Calculations on initially bare 4H-SiC(11-20), after adsorbing 7.5 HCl per nm² (1.07 nm² cell) with r2SCAN+rVV10 (remark: this method missed its lab check on level shifts) yield a highest occupied state of the slab's upper half relative to the vacuum level of -6.80 eV and a LUMO level of the upper half of the slab relative to vacuum of -3.43 eV.

With HSE06//r2SCAN+rVV10, we obtain for initially bare diamond(100), with symmetric dimers (2×1), after adsorbing 7.9 HCl per nm² (A = 1.01 nm² per surface cell) (remark: r2SCAN+rVV10 missed its lab check on level shifts; r2SCAN+rVV10's magnetism here may be an artefact) a highest occupied state of the slab's upper half relative to the vacuum level of -7.08 eV and a LUMO level of the upper half of the slab relative to vacuum of -1.22 eV.

With r2SCAN+rVV10, we obtain for 8.8 O per nm² adsorbed on fully H-capped Ge(110) (one H on every topmost Ge) (A = 1.36 nm² per surface cell) (remark: this method missed its lab check on level shifts) a highest occupied state of the slab's upper half relative to the vacuum level of -5.85 eV and a LUMO level of the upper half of the slab relative to vacuum of -4.84 eV.

With HSE06//r2SCAN+rVV10, we obtain for the (101) face of fluorinated anatase TiO<sub>2</sub> (terminal F: 5.2 per nm², bridging F: 5.2 per nm²) after 5.2 O per nm² were each replaced by 2 F atoms (A = 1.16 nm² per surface cell) (remark: a rebuilt layer, which a real surface needn't reach) a highest occupied state of the slab's upper half relative to the vacuum level of -10.39 eV and a LUMO level of the upper half of the slab relative to vacuum of -6.40 eV.

Calculations on initially bare GaN(10-10), after adsorbing 18.3 H per nm² (0.99 nm² cell) with r2SCAN+rVV10 (remark: a rebuilt layer, which a real surface needn't reach) yield a highest occupied state of the slab's upper half relative to the vacuum level of -6.74 eV and a LUMO level of the upper half of the slab relative to vacuum of -2.92 eV.

Calculations on hydroxylated bixbyite Y2O3(111), with 3.1 bridging OH per nm², after replacing 0.5 OH per nm² by Br (1.94 nm² cell) with HSE06//r2SCAN+rVV10 yield a highest occupied state of the slab's upper half relative to the vacuum level of -6.18 eV and a LUMO level of the upper half of the slab relative to vacuum of -1.26 eV.

With r2SCAN+rVV10, we obtain for the SrO-terminated (001) face of tetragonal SrTiO<sub>3</sub>, bare to begin with, after each of 7.4 O per nm² is replaced by 2 Cl (A = 1.21 nm² per surface cell) (remark: a rebuilt layer, which a real surface needn't reach) a highest occupied state of the slab's upper half relative to the vacuum level of -7.68 eV and a LUMO level of the upper half of the slab relative to vacuum of -5.30 eV.